{"compound": "amorphous HfO₂ bearing 6.7 OH groups per square nanometer", "system": "N atom (in C7H12HfNO; bonded to 2 C and Hf) of the adsorbed product of the step O-Hf(C5H5)(NMe2)2* + H2O → O-Hf(C5H5)(NMe2)(OH)* + HNMe2 (earlier: HfCp(NMe2)3 binds at O-H and loses NMe2 as HNMe2), 0.84 nm⁻² coverage", "method": "r2SCAN ΔSCF on r2SCAN+rVV10 geometries", "remark": "not checked against measurements; one small patch, and a learned potential made the glass; the product may have lower forms", "N 1s core-level shift (CLS) vs. N bonded to 2 C and Hf in gas-phase CpHf(NMe2)3, averaged over 3 such atoms [eV]": -0.89, "N 1s ΔE_i, initial-state part, relative to N bonded to 2 C and Hf in gaseous HfCp(NMe2)3, averaged over 3 such atoms [eV]": -0.10, "final-state contribution to the N 1s core-level shift vs. N bonded to 2 C and Hf in gas-phase HfCp(NMe2)3, averaged over 3 such atoms [eV]": -0.79}